Compound	Space group	Method	E$_f$ [eV atom⁻¹]
ordered Cs$_{0.75}$Rb$_{0.25}$Pb	Cmcm	r2SCAN meta-GGA	-0.3
ThMn$_2$C$_2$	P-3m1	r2SCAN meta-GGA	-0.2